## Zr-substituted Ru(101̄1) (one host atom replaced in the top layer)
RPBE on rescaled rev-vdW-DF2 geometries results
remark: the same calculation in rev-vdW-DF2 missed its lab check on pure metals
reaction energy ΔE for host + Zr(s) → Zr-substituted host + Ru(s): -1.67 eV
solute segregation energy (zero at the corresponding site 4.4 Å deep, negative where this site is more stable): -1.27 eV

## In substituted at the Ru position in non-crystalline Ru₅₀Ti₅₀, mean of the per-site values
PBEsol on r2SCAN geometries results
remark: not checked against measurements; a learned potential made the glass
substitution energy relative to bulk In and bulk Ru: 0.65 eV

## Hf in place of one Si atom 5.3 Å below the Si-terminated ZrSi2(021) surface, axes c < a < b
r2SCAN+rVV10 on rescaled rev-vdW-DF2 geometries results
remark: the same calculation in rev-vdW-DF2 missed its lab check on pure metals
reaction energy ΔE for host + Hf(s) → Hf-substituted host + Si(s): 2.33 eV

## Ta incorporated at one Si lattice site in the surface plane of CoSi₂(110) with mixed Co–Si termination
rev-vdW-DF2 results
remark: this method missed its lab check on pure metals
reaction energy ΔE for host + Ta(s) → Ta-substituted host + Si(s): 1.07 eV
solute segregation energy (zero at the corresponding site 3.8 Å deep, negative where this site is more stable): 0.57 eV

## Zr substituting for one Si atom at a depth of 2.1 Å in Sc-terminated ScSi(010), lattice parameters c < a < b, Zr relaxed off-site
r2SCAN+rVV10 on rescaled rev-vdW-DF2 geometries results
remark: the same calculation in rev-vdW-DF2 missed its lab check on pure metals; a host atom moved far off its site
reaction energy ΔE for host + Zr(s) → Zr-substituted host + Si(s): 3.14 eV

## S in place of one Ti atom 2.2 Å below the TiN(100) surface, S relaxes off the site
rev-vdW-DF2 results
remark: this method missed its lab check on pure metals; run without spin, though it may be magnetic; metastable, as the impurity lies over 1 eV lower away from the site
energy to replace one titanium atom with sulfur, using gaseous H₂S minus H₂ as the source and solid titanium as the sink: 7.74 eV
solute segregation energy (zero at the corresponding site 4.2 Å deep, negative where this site is more stable): 0.13 eV

## Sc substituting for one Mo atom at a depth of 0.6 Å in Si-terminated Mo₃Si(110)
RPBE on rescaled rev-vdW-DF2 geometries results
remark: the same calculation in rev-vdW-DF2 missed its lab check on pure metals
reaction energy ΔE for host + Sc(s) → Sc-substituted host + Mo(s): -1.20 eV
solute segregation energy (zero at the corresponding site 4.1 Å deep, negative where this site is more stable): -1.31 eV

## TiSi(210) slab with one Ir atom substituted at the Si site 5.0 Å below its Si/Ti-terminated surface, cell axes ordered b < c < a
BEEF-vdW on rescaled rev-vdW-DF2 geometries results
remark: the same calculation in rev-vdW-DF2 missed its lab check on pure metals
reaction energy ΔE for host + Ir(s) → Ir-substituted host + Si(s): 0.85 eV

## Ru substituting for one Al atom at a depth of 2.1 Å in Al/Ru-terminated RuAl(110)
r2SCAN+rVV10 on rescaled rev-vdW-DF2 geometries results
remark: the same calculation in rev-vdW-DF2 missed its lab check on pure metals; the slab may have a lower magnetic state; magnetic, but relaxed without spin
reaction energy ΔE for host + Ru(s) → Ru-substituted host + Al(s): 2.37 eV

## Al₃Sc(111) slab with one Rh atom substituted at the Al site 4.9 Å below its Al/Sc-terminated surface
rev-vdW-DF2 results
remark: this method missed its lab check on pure metals
reaction energy ΔE for host + Rh(s) → Rh-substituted host + Al(s): -0.87 eV

## Mg substituted at the Cu position in non-crystalline Cu₅₀Zr₅₀, mean of the per-site values
DFT (r2SCAN) results
remark: not checked against measurements; a learned potential made the glass
substitution energy relative to bulk Mg and bulk Cu: 1.14 eV

## Zr in place of one N atom in the top plane of the N-terminated ε-TaN(10-11) surface, Zr relaxes off the site
BEEF-vdW on rescaled rev-vdW-DF2 geometries results
remark: the same calculation in rev-vdW-DF2 missed its lab check on pure metals
substitution energy E_sub, Zr on N site, μ_Zr = μ(bulk Zr), μ_N = μ(NH₃, gas) − 3/2 μ(H₂): 2.53 eV

## Ni_Ti in TiSi₂(131) (C54 phase, Si/Ti termination, site depth 0.6 Å), a < b < c setting
RPBE on rescaled rev-vdW-DF2 geometries results
remark: the same calculation in rev-vdW-DF2 missed its lab check on pure metals
substitution energy E_sub (Ni from FM bulk Ni, Ti to bulk Ti): 0.82 eV
solute segregation energy (zero at the corresponding site 4.6 Å deep, negative where this site is more stable): -0.80 eV

## S in place of one Mo atom in the top plane of the Mo(111) surface
rev-vdW-DF2 results
remark: this method missed its lab check on pure metals
energy to replace one molybdenum atom with sulfur, using gaseous H₂S minus H₂ as the source and solid molybdenum as the sink: -2.33 eV
solute segregation energy (zero at the corresponding site 5.2 Å deep, negative where this site is more stable): -3.58 eV

## Au on Ru's site in amorphous Ru50Ti50, mean over sites
DFT (r2SCAN) results
remark: not checked against measurements; a learned potential made the glass
substitution energy relative to bulk Au and bulk Ru: 0.22 eV

## Al-terminated NiAl(100) with one Al atom in the surface plane replaced by S
r2SCAN+rVV10 on rescaled rev-vdW-DF2 geometries results
remark: the same calculation in rev-vdW-DF2 missed its lab check on pure metals; the clean slab may be magnetic; metastable, as the impurity lies over 1 eV lower away from the site
energy to replace one aluminum atom with sulfur, using gaseous H₂S minus H₂ as the source and solid aluminum as the sink: 0.28 eV